Computed values

hybrid DFT (HSE06) run on CdCu2SSe3Si (space group #8), uniaxially strained by -0.8% along [100] finished: longest Cd bond length in the first coordination shell = 2.660 Å, average transverse strain = 0.255 %
DFT (r2SCAN) run on CdHgSTe (space group Pmm2), +0.8% biaxial strain in the (001) plane finished: longest Cd bond length in the first coordination shell = 2.817 Å, strain along the (001) plane normal = -1.263 %
DFT (r2SCAN) run on C3Cd2N6Zn (space group #12), biaxial ε_∥ = +1%, (010) plane finished: longest Cd bond length in the first coordination shell = 2.392 Å, strain along the (010) plane normal = -1.022 %
DFT (PBEsol) run on strontium cadmium oxide (Sr2CdO3) (space group #44) finished: longest Cd bond length in the first coordination shell = 2.522 Å
hybrid DFT (HSE06) run on ordered CdSe0.6Te0.4 (space group #44) finished: longest Cd bond length in the first coordination shell = 2.839 Å
DFT (r2SCAN) run on CdZn3S4 (space group Amm2) finished: longest Cd bond length in the first coordination shell = 2.497 Å
DFT (r2SCAN) run on ordered Mg0.25Cd0.75Se0.25Te0.75 (space group #25) finished: longest Cd bond length in the first coordination shell = 2.832 Å
hybrid DFT (HSE06) run on MgCd2Se3 (space group Cmc21), +1% biaxial strain in the (001) plane finished: longest Cd bond length in the first coordination shell = 2.672 Å, strain along the (001) plane normal = -0.858 %
hybrid DFT (HSE06) run on ordered Cd0.25Hg0.25Zn0.5Se (space group #8), uniaxially strained by +2% along [100] finished: longest Cd bond length in the first coordination shell = 2.653 Å, average transverse strain = -0.641 %
hybrid DFT (HSE06) run on AlCdGaSSe3 (space group #1), biaxial ε_∥ = +2%, (001) plane finished: longest Cd bond length in the first coordination shell = 2.676 Å, strain along the (001) plane normal = -2.299 %
hybrid DFT (HSE06) run on Be3CdS3Se (space group #25) finished: longest Cd bond length in the first coordination shell = 2.504 Å
DFT (r2SCAN) run on ordered Mg0.4Cd0.6S (space group #44), biaxial ε_∥ = +2%, (100) plane finished: longest Cd bond length in the first coordination shell = 2.575 Å, strain along the (100) plane normal = -1.834 %
hybrid DFT (HSE06) run on AsCdSbSr2 (space group #36), biaxial ε_∥ = +1.5%, (010) plane finished: longest Cd bond length in the first coordination shell = 3.016 Å, strain along the (010) plane normal = -1.054 %
DFT (r2SCAN) run on cesium calcium cadmium selenide (Cs2CaCd2Se4) (space group #12), biaxial ε_∥ = -2%, (010) plane finished: longest Cd bond length in the first coordination shell = 2.764 Å, strain along the (010) plane normal = 1.323 %
DFT (r2SCAN) run on ordered Cd0.5Hg0.5Se (space group #8), biaxial ε_∥ = +0.75%, (001) plane finished: longest Cd bond length in the first coordination shell = 2.668 Å, strain along the (001) plane normal = -0.945 %
r2SCAN+D3(BJ) run on cadmium tin oxide (CdSn3O4) (space group #38), biaxial ε_∥ = +1%, (001) plane finished: longest Cd bond length in the first coordination shell = 2.268 Å, strain along the (001) plane normal = -0.454 %
DFT (r2SCAN) run on beryllium cadmium selenide (BeCdSe2) (space group #8), biaxial ε_∥ = -0.75%, (010) plane finished: longest Cd bond length in the first coordination shell = 2.631 Å, strain along the (010) plane normal = 0.599 %
DFT (PBEsol) run on ordered Cd0.75Hg0.25SnS (space group #8), uniaxially strained by +2% along [001] finished: longest Cd bond length in the first coordination shell = 3.479 Å, average transverse strain = -0.687 %
DFT (r2SCAN) run on Rb2PbCd2Se4 (space group C2/m), +3% uniaxial strain along [010] finished: longest Cd bond length in the first coordination shell = 2.788 Å, average transverse strain = -0.853 %
DFT (r2SCAN) run on ordered Cd0.5Zn0.5Se0.5Te0.5 (space group #25), biaxial ε_∥ = +1%, (001) plane finished: longest Cd bond length in the first coordination shell = 2.805 Å, strain along the (001) plane normal = -1.297 %
DFT (r2SCAN) run on Ti-Cd-In compound Ti10CdIn (space group #12), uniaxially strained by -2% along [100] finished: longest Cd bond length in the first coordination shell = 2.988 Å, average transverse strain = 0.832 %
hybrid DFT (HSE06) run on Cd4Hg2S3Se2Te (space group #5), at p = 2 GPa finished: longest Cd bond length in the first coordination shell = 2.765 Å, ΔV/V = -3.490 %
DFT (r2SCAN) run on Pb3CdTe4 (space group Pmmm), -2% biaxial strain in the (001) plane finished: longest Cd bond length in the first coordination shell = 3.173 Å, strain along the (001) plane normal = 1.407 %
hybrid DFT (HSE06) run on cadmium mercury zinc telluride (Cd3HgZn2Te6) (space group #8), biaxial ε_∥ = +3%, (100) plane finished: longest Cd bond length in the first coordination shell = 2.872 Å, strain along the (100) plane normal = -3.715 %
hybrid DFT (HSE06) run on Cd3In3P3SSe2 (space group #8), at p = 1.5 GPa finished: longest Cd bond length in the first coordination shell = 2.649 Å, ΔV/V = -2.317 %
DFT (r2SCAN) run on CdP2 (cadmium diphosphide) (space group #33), uniaxially strained by -0.5% along [010] finished: longest Cd bond length in the first coordination shell = 2.612 Å, average transverse strain = 0.163 %
DFT (r2SCAN) run on Pb2CdS3 (space group Immm) finished: longest Cd bond length in the first coordination shell = 2.948 Å
DFT (r2SCAN) run on ordered Mg0.5Cd0.25Zn0.25O (space group #8), biaxial ε_∥ = +0.5%, (001) plane finished: longest Cd bond length in the first coordination shell = 2.182 Å, strain along the (001) plane normal = -0.547 %
hybrid DFT (HSE06) run on ordered Sr2Cd0.5Hg0.5As2 (space group #8), biaxial ε_∥ = -0.5%, (001) plane finished: longest Cd bond length in the first coordination shell = 2.863 Å, strain along the (001) plane normal = 0.498 %
hybrid DFT (HSE06) run on CdCu2S2Se2Si (space group #42), at p = 0.5 GPa finished: longest Cd bond length in the first coordination shell = 2.627 Å, ΔV/V = -0.731 %
hybrid DFT (HSE06) run on Cd3GaIn2P3Se3 (space group #8), at p = 3 GPa finished: longest Cd bond length in the first coordination shell = 2.628 Å, ΔV/V = -4.343 %